Computed values

Within HSE06 (relaxed in HSE06), H_i defect in amorphous In-Sn-Zn oxide, cation ratio In:Sn:Zn = 4:1:1 (remark: a learned potential made the glass; probably too shallow; leaves out levels buried in the valence band) is found to have a standard deviation among sites of the filled Kohn-Sham level of hydrogen, charge state -1 of 0.13 eV.